DFT results

Q: What does DFT-HSE06 give for AlGaInN₃ [I2₁2₁2₁, orthorhombic] (remark: doubtful: it includes the strain energy of another functional's geometry)?
A: The energy relative to the Pmm2 order with 60% unlike pairs is -6.344 meV/atom.